α-quartz silicon dioxide (space group P3221), Al substituting for Si, charge 0, spin 1/2, about C1 symmetry, nucleus: O with 1 Si at 1.59 Å and 1 Al at 1.69 Å, 2.76 Å from the atom with the most spin
functional: HSE06
remark: HSE06, which gave the structure, may spread the hole too far
¹⁷O A_iso: -3.02 MHz
¹⁷O dipolar hyperfine coupling T (A∥ = a_iso + 2T): -9.13 MHz
nuclear quadrupole coupling constant of ¹⁷O: -3.44 MHz
asymmetry parameter of the electric-field-gradient (EFG) tensor: 0.56
spin density integrated over the atom's Voronoi cell: 0.052 electrons
spin-up minus spin-down s occupation in the atom's PAW sphere: 0.001 electrons

dissociation of adsorbed SiH3SiHSiH3 into adsorbed SiH3SiH and SiH3 on the Si-terminated CoSi2(111) surface
functional: r²SCAN+rVV10//rev-vdW-DF2
remark: the same calculation in rev-vdW-DF2 missed its lab check; a bond is so stretched that an adsorbate may be little more than its pieces; the saddle has no imaginary mode on a rigid slab
activation energy from the adsorbed reactant: 0.14 eV

monoclinic hafnium dioxide, vacant Hf site next to Si substituting for Hf, charge -3, spin 1/2, about C1 symmetry, nucleus: Hf with 7 O at 2.02 to 2.26 Å, 3.65 Å from the atom with the most spin
functional: DD-PBE0 on HSE06 geometries
spin density integrated over the atom's Voronoi cell: 0.000 electrons

chlorine–mercury neutral-atom pair in isolation, lowest electronic state found, classical scattering by the repulsive part of the potential, Cl striking Hg at rest, by laboratory energy
functional: scalar-relativistic r²SCAN
remark: not checked against measurements
cross-section for nuclear stopping at an energy of 118 eV: 131 eV Å²
cross-section for nuclear stopping at an energy of 353 eV: 244 eV Å²
cross-section for nuclear stopping at an energy of 1177 eV: 445 eV Å²
cross-section for nuclear stopping at an energy of 3530 eV: 684 eV Å²

C6H6* dissociation to cyclo[CCHCHCHCHCH]* and H* over Ir(111)
functional: optB88-vdW//rev-vdW-DF2
remark: not checked against measurements
energy change of the surface reaction, each species adsorbed on its own: 0.62 eV

Al2O3(0001) (α phase, clean surface), surface Al atom (bonded to 3 O, and to S of the adsorbate; 0.3 Å above the adsorbate-free surface's top heavy atom) beside intact adsorbed MeSH, coverage 0.73 per nm²
functional: r²SCAN ΔSCF on r²SCAN+rVV10 geometries
remark: its lab check passed, but had no case like this
Al 2p3/2 BE shift from the substrate signal: -0.28 eV
initial-state term of ΔEB(Al 2p3/2) relative to the substrate line: -0.51 eV
final-state relaxation term in BE(Al 2p3/2) − BE(substrate Al 2p3/2): 0.23 eV

clean W(110) surface, MoCl5 adsorbed on a full inhibitor layer of (dimethylamino)trimethylsilane (bound by SiMe3(NMe2) → SiC5H14N* + ½ H2; 2.0 per nm²), less one molecule per cell,, 1.48 nm² cell, gas at 10 Pa
functional: transition-state theory on rev-vdW-DF2//r²SCAN+rVV10
remark: not checked against measurements; with estimated vibrations
log10 of the equilibrium fractional coverage of the molecular (non-dissociated) precursor state at 400 °C, ignoring its reactions: 0.0

elemental Cu in bulk form (space group Fm-3m), etch reaction Cu(s) + 2 Hhfac(g) → Cu(hfac)2(g) + H2(g)
functional: RPBE//r²SCAN+rVV10
remark: only r2SCAN+rVV10 has a lab check's verdict
total reaction energy per atom removed: 0.99 eV

hydroxylated wurtzite ZnO(0001), with 5.6 bridging OH per nm², C atom (in CH3; bonded to 3 H, and to Zn of the surface) of reacted GaMe3 (split into C2H6Ga (on O) and CH3 (on Zn)), coverage 0.92 per nm²
functional: r²SCAN+rVV10
remark: the slab has an unscreened polarization field; other products may be lower
length of the shortest carbon–hydrogen bond: 1.09 Å
longest C–H bond: 1.10 Å
carbon–zinc bond distance to the surface: 2.01 Å
perpendicular height above the outermost heavy atom of the adsorbate-free substrate: 0.9 Å

gas-phase dissociative ionization e⁻ + hfac → CF3C(O)CHCO⁺ + CF3 + 2 e⁻, parent molecule: the neutral radical of the hexafluoroacetylacetonato ligand
functional: ωB97M-V//ωB97X-D3(BJ)
remark: not checked against measurements
thermochemical onset at 0 K: 11.22 eV

carborundum (space group P63mc), interstitial Cu at the (4,1) stacking fault on the (0001) plane, 4H polytype, Zhdanov numbers counted towards the Si face, charge +1
functional: HSE06 on r²SCAN geometries (VASP)
remark: not checked against measurements; uncertain by about 0.005 eV from the potential step across the fault
ΔE_seg (most stable site in or adjacent to the polar fault vs. the side where the guest is lower in energy, < 0 if bound): 0.008 eV

tetragonal perovskite barium titanium oxide, B at an interstitial site, with the pure elements as reservoirs
functional: rev-vdW-DF2 with HSE06 band edges
remark: the perfect host is probably unstable at 0 K; a lower state may be missing; not checked against measurements
formation energy (EF = Eg/2): -2.02 eV
defect charge state q (EF at midgap): 3 e

clean Ru(0001) surface, surface Ru atom (bonded to 9 Ru, and to F of the adsorbate; level with the adsorbate-free surface's top heavy atom; one of 3 alike) beside intact adsorbed TaF5, coverage 0.99 per nm²
functional: r²SCAN on r²SCAN+rVV10 geometries
ground-state Bader charge of Ru: 0.15 e
net Bader charge of the core-ionized ruthenium atom, core-hole charge included: -0.13 e
range (max − min) of Ru 3d5/2 shifts over like atoms in the initial-state approximation: 0.05 eV

CaPtSi (space group Pnma), r2SCAN structure, axes b < a < c
functional: r²SCAN + spin-orbit coupling
ballistic conductance per unit area across the (001) plane: 0.342 ×10¹⁵ S/m²
ballistic conductance per unit area across the (100) plane: 0.338 ×10¹⁵ S/m²
ballistic conductance per unit area across the (010) plane: 0.538 ×10¹⁵ S/m²
ballistic conductance per unit area across the (110) plane: 0.494 ×10¹⁵ S/m²
ballistic conductance per unit area across the (101) plane: 0.365 ×10¹⁵ S/m²
ballistic conductance per unit area across the (011) plane: 0.506 ×10¹⁵ S/m²

tantalum–iridium neutral-atom pair in isolation, lowest electronic state found, head-on collision, by centre-of-mass energy
functional: scalar-relativistic PBE0
remark: not checked against measurements; lacks spin-orbit coupling, which matters here
r_min at 1 eV: 1.700 Å
r_min at 3 eV: 1.661 Å
r_min at 10 eV: 1.562 Å
r_min at 30 eV: 1.412 Å
r_min at 100 eV: 1.197 Å

near-interface dangling-bond defect on a Si atom bonded to three O atoms, in SiO2 on (001) silicon (model 2), 2.6 Å into the amorphous SiO2 from interface 1, total charge 0, reaction: Si-H + NH3 → Si-NH2 + H2
functional: HSE06
remark: one path at one site in one model; an end point may not be fully relaxed; not checked against measurements
E_rel of the initial state (ref. charge-neutral passivated site alone and free NH3): 0.03 eV
E_final − [E(isolated neutral passivated site) + E(NH3, gas)]: -0.10 eV

Si–N bond cleavage in SiH3-NHSiH3 (a cluster model of H-rich nitride or polysilazane) by OH⁻ in aqueous solution, 3 further explicit waters, etchant at 1 mol/L, associative path
functional: ωB97M-V/C-PCM//B3LYP-D4
remark: this method missed its lab check; the change with temperature is unreliable; ωB97M-V's Si-N barriers are far below those from measured etch rates
common logarithm of the transition-state theory (TST) rate per bond per second in 1 molar etchant at 80 °C: 5.2

tBuOH adsorbed on TiN(111), with a full layer of NH in the places of the next N, coverage 1.08 per nm², intact
functional: r²SCAN+rVV10
remark: an idealized termination
net Bader charge of the adsorbate: -0.02 e
Φ(with adsorbate) − Φ(without adsorbate): 0.21 eV

gaseous InH2Ph⁻, doublet, anion of: dihydrido(phenyl)indium
functional: ωB97X-D3(BJ)
In(center)–H(ligand) distance: 1.783 Å
In(center)–C(ligand) distance: 2.213 Å
bond angle ∠(C–In–H): 108 degrees
H–In–H interatomic angle: 113 degrees

subsurface interstitial O under the Ni-terminated δ-Ni2Si(100) surface, axes b < a < c, the most weakly bound atom of an adsorbed layer of 9.6 O atoms/nm² (5 per cell), with the others left on the surface, most stable site 2.15 to 4.3 Å deep
functional: rev-vdW-DF2
maximum displacement of a substrate atom due to all O atoms in the supercell: 0.44 Å
total host strain energy E_strain from all O atoms in the cell: 2.71 eV

aqueous oxidation of the Si-Si bond of SiH(OH)-SiH2 in the ring SiH(OH)(SiH2)3 (a cluster model of amorphous silicon) by peracetic acid, 3 further explicit waters, etchant at 1 mol/L, multistep oxidation
functional: r²SCAN-D4/SMD//B3LYP-D4
remark: this method missed its lab check; in ωB97M-V/SMD it lies below a neighboring minimum, so is no barrier from that side
G(TS1) − G(separated reactants) for Si–O bond formation with H transfer at 25 °C: 46.9 kJ/mol

polar orthorhombic HfO2 (space group 29) with cation-site Y at 6.25% and compensating O vacancies on 1.56% of the O sublattice, (001) film at +2% biaxial strain, one quasi-random Hf30Y2O63 cell, single domain, axis 1 the long one and 3 along the polarization as counted from fluorite
functional: r²SCAN+rVV10
remark: not checked against measurements
elastic stiffness constant C11: 262 GPa
elastic stiffness constant C22: 369 GPa
elastic stiffness constant C33: 356 GPa
elastic stiffness constant C23: 109 GPa
elastic stiffness constant C13: 75 GPa
elastic stiffness constant C12: 82 GPa

gaseous Ti(OEt)3⁻, singlet, anion of: triethoxotitanium
functional: ωB97X-D3(BJ)
smallest titanium–oxygen internuclear separation (central atom to ligand): 1.841 Å
max. central atom-ligand distance d(Ti-O): 1.869 Å
minimum O-Ti-O angle: 118 degrees
largest angle subtended at Ti by two O atoms: 122 degrees

amorphous In-Ga-Zn oxide (In:Ga:Zn = 3:1:1), O atom (neighbours In at 2.01 Å (which has 5 O), In at 2.07 Å (5 O), In at 2.08 Å (6 O); 2.83 Å from the defect) at an O vacancy (charge 0; the missing O was bonded to 3 In; nearest metals In at 1.7 Å, In at 1.8 Å, In at 2.2 Å, In at 3.2 Å and Ga at 3.6 Å)
functional: r²SCAN with a full core hole
remark: such values missed their lab check; a learned potential made the glass
O K-edge XANES onset shift (same atom, with defect minus without): -0.31 eV
shift of the intensity-weighted mean energy of the O K-edge absorption vs. the same atom with the defect absent: 0.06 eV

low-density amorphous structure of InGaZnO4 at 5.24 grams per cubic centimetre, Ga atom (bonded to 4 O; 3.96 Å from the defect) at interstitial H (charge -1; as H on metal; nearest metals In at 1.9 Å, In at 2.1 Å, Ga at 3.1 Å, Zn at 3.3 Å and Zn at 3.5 Å)
functional: r²SCAN
remark: such values missed their lab check; a learned potential made the glass; usually not the lowest form at this charge
⁷¹Ga quadrupole coupling constant (C_Q): -13.2 MHz
EFG tensor asymmetry: 0.69

tetragonal (P42/nmc) Hf0.5Zr0.5O2 co-doped with 6.25 at.% Sc and 3.12 at.% W (cation basis), stress-free, one quasi-random Zr15Hf14Sc2WO64 cell
functional: GGA-PBEsol
remark: not checked against measurements
one third of the trace of the optical dielectric tensor: 5.42

the gas-phase dissociative electron attachment e⁻ + CoI(CO) → Co(CO)⁻ + I
functional: PBE0-D3(BJ)//ωB97X-D3(BJ)
remark: not checked against measurements
thermochemical onset at 0 K: 2.79 eV

amorphous GaZnO_x (Ga/Zn = 1/1), Ga atom (neighbours O at 1.81, 1.86 and 1.89 Å; nearest metal Zn at 2.54 Å; 2.2 Å from the defect) with the most spin in its sphere at an O vacancy holding one H (charge 0; as H on metal; the missing O was bonded to 1 Ga and 3 Zn; nearest metals Zn at 1.7 Å, Zn at 2.0 Å, Ga at 2.2 Å, Zn at 2.7 Å and Ga at 3.3 Å)
functional: r²SCAN
remark: not checked against measurements; a learned potential made the glass; this method's Ga and In couplings were 30 to 70% too small in two measured radicals; the isotropic part lacks core polarization; this form is never the stable one in HSE06
⁶⁹Ga Fermi-contact hyperfine constant: 1463 MHz
⁶⁹Ga principal HFCC (smallest in magnitude): 1396 MHz
intermediate-magnitude principal component of the gallium-69 hyperfine interaction: 1406 MHz
largest-magnitude principal value of the ⁶⁹Ga hyperfine tensor: 1587 MHz

monoclinic (P21/c) Hf0.5Zr0.5O2 with La on 3.12% and Ga on 3.12% of cation sites and compensating vacancies on 1.56% of O sites, stress-free, one quasi-random Hf15Zr15LaGaO63 cell
functional: GGA-PBEsol
tr(ε^S)/3 (static, relative): 20.1
minimum principal value of the static relative permittivity tensor at fixed strain: 17.0
middle principal static relative permittivity at fixed strain: 21.1
ε_max^S (static, largest principal value): 22.3

rhodium monosilicide (space group Pnma), (101) surface, outer planes as cut: Rh2/Si/Si/Si at depths of 0.0/0.2/0.7/1.8 Å, axes: 5.6 × 3.1 × 6.4 Å
functional: rev-vdW-DF2
remark: not checked against measurements
surface energy γ: 2.27 J/m^2

reaction of the F⁻ anion with Si(OH)3–SnH3 (model compound for SiGeSn) that cleaves the Si–Sn linkage in water, 3 further explicit waters, etchant at 1 mol/L, associative path
functional: ωB97M-V/SMD//B3LYP-D4
remark: this method missed its lab check
ΔGRC relative to isolated reactants (T = 25 °C): 17.2 kJ/mol
G_rel of the 1st TS (forming Si–F bond, 25 °C, zero at separated reactants): 31.1 kJ/mol
free energy of intermediate 1 (adduct) at 25 °C with respect to the separated reactants: 13.1 kJ/mol
G_rel of intermediate 2 after bond scission and attachment of a new group to the center (25 °C, reference: separated reactants): -33.8 kJ/mol
TS3 free energy referenced to the free reactants (H transfer, 25 °C): 3.6 kJ/mol
ΔGPC relative to isolated reactants (T = 25 °C): -63.6 kJ/mol

the reaction Ta(NH2)Cp(CO)* → Ta(NH2)(Cp)* + CO* on N-terminated ε-TaN(10-11)
functional: r²SCAN+rVV10//rev-vdW-DF2
remark: the same calculation in rev-vdW-DF2 missed its lab check
activation energy from the adsorbed reactant: 1.79 eV